DFT results

r2SCAN predicts that K2MgI4 (#65) has a hole mass (harmonic mean over directions) of 0.989 m_e, a shear modulus (Hill average) of 6.45 GPa, a Young's modulus (Hill average) of 16.14 GPa, a Poisson's ratio (Hill average) of 0.250 and a longitudinal speed of sound in a polycrystal of 2.491 km/s.
HSE06 gives Rb3NbO4 (#121) ((100) in-plane biaxial strain of +4.5%, no out-of-plane cell relaxation) (remark: doubtful) a hole mass (harmonic mean over directions) of 4.731 m_e.
HSE06+D3(BJ) gives C2MgN2Se2 (#14) a hole mass (harmonic mean over directions) of 0.868 m_e.
LDA predicts that ordered Cd0.25Zn0.75S0.25Se0.75 (#8) has a hole mass (harmonic mean over directions) of 0.240 m_e.
HSE06 predicts that ordered W0.75Mo0.25O3 (#107) (3 GPa) (remark: doubtful) has a hole mass (harmonic mean over directions) of 1.512 m_e.
PBEsol predicts that ordered Sc0.25Al0.75N (#160) (ε_biax = -1.5% in the (11-20) plane) has a hole mass (harmonic mean over directions) of 1.056 m_e, an energy relative to the unstrained cell of 6.188 meV/atom and a mean in-plane stress, positive in tension of -5.662 GPa.
HSE06 predicts that Rb2Ge3Te5 (#12) (remark: doubtful: the gap is so narrow that the bands may be inverted) has a hole mass (harmonic mean over directions) of 0.537 m_e.
vdW-DF-cx gives MgZn5S4Te2 (R3) a hole mass (harmonic mean over directions) of 0.369 m_e.
mBEEF predicts that Mg2SeS (P-4m2) (-3% uniaxial strain along [100]) (remark: doubtful) has a hole mass (harmonic mean over directions) of 0.704 m_e.
revTPSS predicts that InScGe2O7 (#5) has a hole mass (harmonic mean over directions) of 1.509 m_e.
HSE06+D3 predicts that N (Cmcm) (remark: doubtful) has a hole mass (harmonic mean over directions) of 5.603 m_e.
r²SCAN+D3(BJ) predicts that MgSc2Te4 (#166) has a hole mass (harmonic mean over directions) of 0.565 m_e, a shear modulus (Hill average) of 22.08 GPa, a Young's modulus (Hill average) of 54.17 GPa, an elastic constant C11 of 82.63 GPa and an elastic constant C12 of 19.61 GPa.
PBEsol gives BiSbTe2O7 (C2/m) (remark: doubtful) a hole mass (harmonic mean over directions) of 1.783 m_e.
PBEsol predicts that Ga2AlP3 (#8) (ε_biax = +1% in the (010) plane) has a hole mass (harmonic mean over directions) of 0.298 m_e, an energy relative to the unstrained cell of 2.137 meV/atom and a mean in-plane stress, positive in tension of 1.785 GPa.
PBEsol predicts that Ga2AlPS3 (#8) (remark: doubtful) has a hole mass (harmonic mean over directions) of 0.792 m_e.
LDA predicts that C7H6Cl4N2O2 (Cc) has a hole mass (harmonic mean over directions) of 4.423 m_e.